{"formula": "Mg3La4Ge", "sg": "P4/mmm", "case": "Cd substituting for Mg (14-fold site), 1 in 12", "xc": "HSE06", "substitution energy E_sub [eV]": -0.43}
{"formula": "triclinic Te2O3F2", "sg": "P-1, #2", "case": "Se replacing O (site 3 of 3), 1/12 substitution", "xc": "optB88-vdW", "remark": "doubtful: it includes the strain energy of another functional's geometry", "substitution energy E_sub [eV]": 3.38}
{"formula": "Ti4SnBiN2", "sg": "P-6m2", "case": "Fe substituting for Bi, 1 in 4", "xc": "MACE-MPA-0 (machine-learned potential)", "substitution energy E_sub [eV]": -0.30}
{"formula": "orthorhombic Sr2Cu3O5", "sg": "Cmmm, #65", "case": "Rb replacing Sr, 1/8 substitution", "xc": "r2SCAN", "substitution energy E_sub [eV]": 4.05}
{"formula": "Sc4GaAl3N8", "sg": "Cm", "case": "Y substituting for Sc (site 4 of 4), 1 in 8", "xc": "AM05", "remark": "doubtful: it includes the strain energy of another functional's geometry", "substitution energy E_sub [eV]": 0.75}
{"formula": "tetragonal TaVMoRu", "sg": "P4mm, #99", "case": "W replacing Mo, 1/8 substitution", "xc": "r2SCAN", "substitution energy E_sub [eV]": 0.18}
{"formula": "tetragonal YPd5Ga", "sg": "P4/mmm, #123", "case": "Cd replacing Ga, 1/4 substitution", "xc": "r2SCAN", "substitution energy E_sub [eV]": 1.89}
{"formula": "rhombohedral Sc4Ru2GaSn", "sg": "R-3m, #166", "case": "Cd replacing Ga, 1/4 substitution", "xc": "OFR2", "remark": "doubtful: it includes the strain energy of another functional's geometry", "substitution energy E_sub [eV]": 0.83}
{"formula": "trigonal TiSn3S7Te", "sg": "P3m1, #156", "case": "Se replacing S (site 2 of 7), 1/21 substitution", "xc": "PBEsol", "remark": "doubtful: it includes the strain energy of another functional's geometry", "substitution energy E_sub [eV]": 0.22}
{"formula": "triclinic Zr3S5Se", "sg": "P1, #1", "case": "Te replacing Se, 1/4 substitution", "xc": "r2SCAN+rVV10", "substitution energy E_sub [eV]": 0.90}
{"formula": "monoclinic Y2GeO5", "sg": "C2/c, #15", "case": "P replacing Ge, 1/4 substitution", "xc": "r2SCAN+rVV10", "substitution energy E_sub [eV]": 0.33}
{"formula": "L12 CrPt3", "case": "As replacing Cr, 1/8 substitution", "xc": "r2SCAN", "remark": "doubtful", "substitution energy E_sub [eV]": 1.45}
{"formula": "monoclinic W3MoSSe7", "sg": "Pm, #6", "case": "As replacing Se (site 6 of 7), 1/14 substitution", "xc": "PBEsol", "remark": "doubtful: it includes the strain energy of another functional's geometry", "substitution energy E_sub [eV]": 1.52}
{"formula": "rhombohedral Mg3Zn4S2Se5", "sg": "R3m, #160", "case": "Sb replacing S (next to 4 Zn), 1/6 substitution", "xc": "HSE06", "substitution energy E_sub [eV]": 2.77}
{"formula": "cubic RhPtGe", "sg": "F-43m, #216", "case": "Pd replacing Rh, 1/8 substitution", "xc": "r2SCAN+rVV10", "substitution energy E_sub [eV]": -0.03}
{"formula": "triclinic Sr3PtSn3", "sg": "P-1, #2", "case": "La replacing Sr (15-fold site), 1/12 substitution", "xc": "r2SCAN", "substitution energy E_sub [eV]": -0.52}
{"formula": "VMn3Te8", "case": "Ga substituting for Mn in a sheet, 1 in 9", "xc": "PBEsol", "substitution energy E_sub [eV]": 0.36}
{"formula": "tetragonal CrAu6In", "sg": "P4/mmm, #123", "case": "Co replacing Cr, 1/4 substitution", "xc": "PBEsol", "remark": "not the ground state", "substitution energy E_sub [eV]": 0.51}
{"formula": "Ca4Pd2N", "sg": "I4/mmm", "case": "F substituting for N, 1 in 5", "xc": "PBEsol", "substitution energy E_sub [eV]": -4.12}
{"formula": "La9In3N2", "sg": "P-3m1", "case": "Pb substituting for In (site 2 of 2), 1 in 6", "xc": "AM05", "remark": "doubtful: it includes the strain energy of another functional's geometry", "substitution energy E_sub [eV]": -0.34}
{"formula": "MnAl12", "sg": "Im-3", "case": "Ru substituting for Mn, 1 in 4", "xc": "PBEsol", "substitution energy E_sub [eV]": -0.99}
{"formula": "cubic Ni2As", "sg": "Fm-3m, #225", "case": "Fe replacing Ni, 1/16 substitution", "xc": "mBEEF", "remark": "doubtful: it includes the strain energy of another functional's geometry", "substitution energy E_sub [eV]": 0.21}
{"formula": "cubic Ba2ScSbO6", "sg": "Fm-3m, #225", "case": "Sn replacing Sb, 1/4 substitution", "xc": "r2SCAN+rVV10", "remark": "doubtful: it includes the strain energy of another functional's geometry", "substitution energy E_sub [eV]": 1.65}
{"formula": "rhombohedral Mo2Co2Ni3Si8", "sg": "R3m, #160", "case": "Ge replacing Si (site 6 of 8), 1/24 substitution", "xc": "PBEsol", "substitution energy E_sub [eV]": 0.32}